{"compound": "α-cristobalite SiO₂(101) surface with 4.9 single silanol groups per nm²", "system": "band of the O-H stretch of hydrogen-bonded OH bonded to Si (the higher in wavenumber of 2 such; one mode per cell) at the reacting site before the step In-O-H* + HfCl4 → In-O-HfCl3* + HCl (earlier: InMe3 binds at O-H and loses Me as CH4, then H2O replaces the grafted group's Me with OH, releasing CH4 (twice)), simulation cell of 1.6 nm²", "method": "rev-vdW-DF2", "remark": "such values missed their lab check in r2SCAN+rVV10", "harmonic vibrational wavenumber ν̃ [cm-1]": 3271}